1. In at the Σ3 (111)[1-10] symmetric tilt grain boundary of bcc Mo, solute swapped for a Mo atom 2.9 Å from the plane of the boundary, one per 0.69 nm² of boundary area: r²SCAN (remark: this method missed its lab check) segregation energy relative to a substitutional site in bulk Mo (negative = favorable segregation) -0.02 eV
2. Ti at the Mo(110)/Si-terminated 3C-SiC(111) coincidence interface, solute at the most open of the Mo sites, 0.84 nm² of interface per solute, matching 6:5 surface unit cells, rotated 19.5°, SiC at 2.3% and 0.2% strain: r²SCAN (remark: not checked against measurements; an idealized interface, with no sites tried inside the SiC) segregation energy relative to a substitutional site in bulk Mo (negative = favorable segregation) -0.19 eV